First-principles data

NbBiO<sub>4</sub> (#2) was studied in DFT (r2SCAN), where its electronic dielectric constant equals 5.74, its phonon contribution to the static permittivity equals 39.9, its RI equals 2.40, its birefringence Δn equals 0.120, its below-gap reflectance equals 0.169 and its α<sub>el</sub> equals 12.1 Å³ per formula unit. Within DFT (r2SCAN), hexagonal MgRbF<sub>3</sub> is found to have an electronic dielectric constant of 2.09, a phonon contribution to the static permittivity of 3.68, a RI of 1.45, a birefringence Δn of 0.002, a below-gap reflectance of 0.033 and an α<sub>el</sub> of 4.44 Å³ per formula unit.